Calculated properties

Task: estimate the GGA-PBEsol result for LiBr (lithium bromide) (space group Pm-3m).
Answer: E − EWZ 245.0 meV per atom